We ran r2SCAN+U on a (01-15)-oriented FeTlF₆ surface [R-3, rhombohedral] and found that its ionization potential (IP) is 9.70 eV.
When AlGeTe [R-3m] is calculated with optB86b-vdW, the total magnetic moment per atom is 0.00 μB/atom.
When Fe₅P₄O₁₆ [P-1, triclinic] is calculated with r2SCAN+U, the calculated density is 3.81 g/cm3 and the energy above the convex hull of competing phases is 44 meV atom⁻¹.
When alpha-strontium carbodiimide is calculated with r²SCAN, the calculated density is 3.18 g/cm3, the energy above the convex hull of competing phases is -416 meV atom⁻¹ and the atomisation energy per atom is 5.73 eV atom⁻¹.
We ran r²SCAN on Pd₄Fe₃ [I4/mmm, tetragonal] and found that its largest site-resolved magnetic moment is 3.30 Bohr magnetons, its spontaneous magnetization is 1.30 T, its absolute DOS spin polarization at E_F is 59 % and its energetic preference for ferromagnetism over the lowest-lying alternative ordering is 9 meV per magnetic atom.
When Hg₃AsBr₃ [Pnma, orthorhombic] is calculated with r2SCAN+rVV10, the shear modulus G is 9.8 GPa and the elastic modulus is 26 GPa.
When CuCrZrSe4 [Imma] is calculated with r²SCAN, the largest site-resolved magnetic moment is 2.95 Bohr magnetons, the spontaneous magnetization is 0.00 T and the energetic preference for ferromagnetism over the lowest-lying alternative ordering is -10 meV per magnetic atom.
We ran r²SCAN on MgKBO₃ [P2₁3, cubic] and found that its ΔE_f is -2.63 eV atom⁻¹.